Calculated properties

1. ZrO2 (Pca21), K on Zr's site: hybrid DFT (HSE06) nearest-neighbour K–O distance, charge state +1 2.44 Å, distance of the K atom from the lattice site, charge +1 0.48 Å
2. cubic SrTiO3 (Pm-3m), K on Ti's site: DFT (r2SCAN) nearest-neighbour K–O distance, charge state -1 2.30 Å, distance of the K atom from the lattice site, charge -1 0.74 Å, nearest-neighbour K–O distance, charge state -3 2.24 Å, distance of the K atom from the lattice site, charge -3 0.03 Å